Crystal, System, Functional, Remark, Result
H-precovered InN(0001), "reaction InCH3(g) + H* → InH(CH3)* (insertion in a surface bond) at a surface In atom, H on three top atoms in four, 1.30 nm² cell", r2SCAN+rVV10, -, "ΔE_ZPE of adsorption, prior to reaction 0.09 eV"
bare Cu2O(111), "etch step SF4(g) → F (on 1 Cu) + SF3 (on 1 O), with the surface's Cu-Cu, Cu-Cu, Cu-Cu, Cu-Cu and Cu-Cu formed, and Cu-Cu, Cu-Cu, Cu-Cu, Cu-Cu and Cu-Cu parted (SF4 breaking its S-F bond), 1.24 nm² cell", r2SCAN+rVV10, "the reference surface relaxed to a lower form; the surface is metastable, as it has a lower form", "ΔZPE_ads (before reaction) 0 eV; zero-point energy difference, product minus isolated reactants 0.00 eV"
monoclinic HfO₂(001) with a bridging hydroxyl coverage of 7.6 OH/nm², "reaction O-H* + Ta(NtBu)(NEt2)3 → O-Ta(NtBu)(NEt2)2* + HNEt2 (first ligand exchange), 1.06 nm² cell", r2SCAN+rVV10, -, "ΔE_ZPE of adsorption, prior to reaction -0.01 eV; change in zero-point energy from the separated reactants to the separated products -0.01 eV"
"(2×1) Si(100) with Cl on every dimer atom, one each", "etch step (*Si)2(*SiCl)CCl + Cl(g) → (*Si)(*SiCl)CCl2 + *Si• (Cl• breaking the C-Si back bond, from the C side; C in place of the reacting Si atom), 1.18 nm² cell", r2SCAN+rVV10, without the halogen atom's spin-orbit coupling, zero-point vibrational energy correction to the adsorption energy before reaction 0 eV